Computed values

## BaTl₂(101̄1) slab (P6₃/mmc), 8.0 Å film
vdW-DF-C09 results
specific surface energy: 0.82 J m⁻²

## ordered W₀.₅Mo₀.₅N(112̄0) slab (P6₃/mmc), 5.6 Å film
LDA results
specific surface energy: 2.74 J m⁻²

## ordered GaP₀.₅Sb₀.₅(112̄0) slab (R3m), 4.0 Å film
PET-OMAD-S (machine-learned potential) results
specific surface energy: 0.48 J m⁻²

## cadmium monosulfide(112̄0) slab (P6₃/mmc), 15.3 Å film
PET-OMAD-S (machine-learned potential) results
specific surface energy: 0.45 J m⁻²

## AgCoNiAl₃(112̄0) slab (P3m1), 6.3 Å film
PET-OMat-S (machine-learned potential) results
specific surface energy: 1.23 J m⁻²

## ordered W₀.₅Mo₀.₅Si₂(110) slab (Cmme), 3.9 Å film
rev-vdW-DF2 results
remark: doubtful: it includes the strain energy of another functional's geometry
specific surface energy: 2.65 J m⁻²

## Si₂CGe(112̄0) slab (P3m1), 6.8 Å film
PBEsol results
specific surface energy: 0.46 J m⁻²

## ordered Ge₀.₅Si₀.₅O₂(100) slab (P2₁), 4.3 Å film
PBEsol results
specific surface energy: 0.48 J m⁻²

## beta-Ga2O3 (C2/m), (100) surface, 17.9 Å film
r²SCAN results
specific surface energy: 0.68 J m⁻²

## Ni (Fm-3m), (001) surface, 10.5 Å film
ADP (force field) results
specific surface energy: 2.17 J m⁻²
measured: Ni (Fm-3m): mean surface energy = 1.82 J/m²

## B1 zinc monoxide(110) slab, 9.2 Å film
PET-OMat-S (machine-learned potential) results
specific surface energy: 1.36 J m⁻²

## copper monoxide(101) slab (P4₂/mmc), 10.2 Å film
RPBE results
remark: doubtful: it includes the strain energy of another functional's geometry
specific surface energy: 0.71 J m⁻²

## AuIn2 (Fm-3m), (110) surface, 11.8 Å film
WC results
remark: doubtful: it includes the strain energy of another functional's geometry
specific surface energy: 0.73 J m⁻²

## HfTiN (Pmn21), (100) surface, 6.2 Å film
SevenNet-l3i5 (machine-learned potential) results
specific surface energy: 1.58 J m⁻²

## 4H-metallic silver(0001) slab, 4.8 Å film
SCC-DFTB (tight binding) results
specific surface energy: 1.02 J m⁻²
measured: Ag (Fm-3m): mean surface energy = 1.12 J/m² (solid at melting point)

## YSc₃InN₅(110) slab (I4mm), 4.6 Å film
PET-OMat-S+D3(BJ) (machine-learned potential) results
specific surface energy: 1.33 J m⁻²

## wolframite nickel tungsten oxide(001) slab, 9.9 Å film
PBE results
specific surface energy: 0.88 J m⁻²

## ordered Hf₀.₅Zr₀.₅O₂(100) slab (Cmmm), 13.8 Å film
MACE-MPA-0 (machine-learned potential) results
specific surface energy: 0.80 J m⁻²

## ilmenite-type nickel titanium trioxide(0001) slab, 9.2 Å film
rigid-ion Morse (force field) results
specific surface energy: 1.72 J m⁻²

## Y₂AlSnSi₂(010) slab (C2/m), 8.3 Å film
PBEsol results
specific surface energy: 1.05 J m⁻²

## RuSeTe(100) slab (Pmn2₁), 9.8 Å film
optB86b-vdW results
remark: doubtful: it includes the strain energy of another functional's geometry
specific surface energy: 1.38 J m⁻²

## bcc Fe (Im-3m), (111) surface, 4.9 Å film
LDA results
remark: doubtful: it includes the strain energy of another functional's geometry
specific surface energy: 3.64 J m⁻²
measured: Fe (δ, Im-3m): mean surface energy = 1.91 J/m² (at melting point, in argon, zero creep)

## ordered Sr₀.₅Ca₀.₅Ni₂As₂(010) slab (C2/m), 4.1 Å film
PBEsol results
specific surface energy: 0.93 J m⁻²

## TiMoSi₂(100) slab (P2₁/m), 9.7 Å film
vdW-DF-cx results
remark: doubtful: it includes the strain energy of another functional's geometry
specific surface energy: 1.98 J m⁻²